First-principles data

| crystal | space group | functional | remark | bulk over shear modulus | longitudinal sound speed [km/s] | transverse sound speed [km/s] | mean sound speed [km/s] | Debye temperature [K] | minimum lattice thermal conductivity [W/(m K)] |
|---|---|---|---|---|---|---|---|---|---|
| Re2KO4F7 | P2/c | r2SCAN+rVV10 | - | 1.52 | 2.80 | 1.66 | 1.84 | 229 | 0.59 |
| W2RuIr9 | P4/mmm | r2SCAN meta-GGA | metallic, and in good metals electrons carry most of the heat | 1.54 | 5.58 | 3.29 | 3.65 | 447 | 1.1 |
| InPt9Mg2 | P4/mmm | r2SCAN meta-GGA | metallic, and in good metals electrons carry most of the heat | 2.65 | 4.30 | 2.15 | 2.42 | 289 | 0.77 |
| ZnAgSr4 | P4/mmm | r2SCAN meta-GGA | metallic, and in good metals electrons carry most of the heat | 1.72 | 2.90 | 1.66 | 1.84 | 164 | 0.31 |